We ran r2SCAN on intermetallic MoRu5CoAl5 (space group I-4m2, No. 119) and found that its E_form is -0.63 eV/atom.
We ran r2SCAN on Sc3AlGaN5 (space group Imm2) and found that its volume is 10.5 Å3/atom.
We ran HSE06 on intermetallic Ti6CoPd (space group I4/mmm, No. 139) and found that its B0 is 143 GPa.
We ran PBEsol on Hf2N2Se (space group P-3m1, No. 164) and found that its median optical transition energy E_med is 5.154 eV and its energy difference ΔE with respect to the P63/mmc phase is 16.34 meV atom⁻¹.
When boron sulfide (space group P3121, No. 152) is calculated with LDA, the θD from elastic constants is 433.8 K.
When GaY2N3 (space group Amm2) is calculated with PET-MAD-S 1.6 (machine-learned potential), the wavenumber of the lowest-lying optical phonon at the Brillouin zone centre (negative if imaginary) is -261.0 cm⁻¹.
We ran HSE06 on copper zinc silicide (Cu2ZnSi2) (space group C2/m, No. 12) ((001) biaxial strain, ε = +2%) and found that its volume is 15.3 Å3/atom.
When intermetallic Hf2MnIn (space group P4/mmm, No. 123) is calculated with AM05, the wavenumber of the lowest-lying optical phonon at the Brillouin zone centre (negative if imaginary) is 72.17 cm⁻¹.
When B2ClBr5 (space group Pm) (at 1 GPa) is calculated with HSE06+D3, the distance from boron to the furthest atom in its first coordination sphere is 1.893 Å and the relative volume variation is -14.88 %.
When barium scandium palladium antimonide (BaScPd2Sb2) (space group P-3m1, No. 164) is calculated with PBEsol, the E_form is -1.01 eV/atom.
We ran PBEsol on Rb2CdGeTe4 (space group I-42m) and found that its E_form is -0.57 eV/atom.
When calcium tin selenide (Ca3SnSe4) (space group P4/mmm, No. 123) is calculated with r2SCAN, the volume is 26.7 Å3/atom.
We ran LDA on gold aluminum sulfide (AuAlS2) (space group R3m, No. 160) and found that its wavenumber of the lowest-lying optical phonon at the Brillouin zone centre (negative if imaginary) is -75.95 cm⁻¹, its optical absorption threshold at 10 per micron is 1.987 eV, its reflectance (589 nm) is 39.11 %, its refractive index n (λ = 589 nm) is 4.232, its absorption index k at 589 nm is 0.654 and its refractive index n (λ = 193 nm) is 2.479.
When indium mercury gallium fluoride (InHgGaF6) (space group P312, No. 149) is calculated with HSE06, the optical absorption threshold at 10 per micron is 2.613 eV, the reflectance (589 nm) is 11.06 %, the refractive index n (λ = 589 nm) is 1.997, the absorption index k at 589 nm is 0.000, the refractive index n (λ = 193 nm) is 1.798 and the absorption index k at 193 nm is 0.858.
We ran r2SCAN on barium gadolinium sulfide (BaGdS2) (space group R-3m, No. 166) (remark: doubtful: it includes the strain energy of another functional's geometry) and found that its E_form is -2.31 eV/atom.
We ran HSE06 on beryllium arsenide (BeAs2) (space group C2/c, No. 15) and found that its computed smallest direct gap is 1.078 eV and its mh* (harmonic average over directions) is 0.216 m0.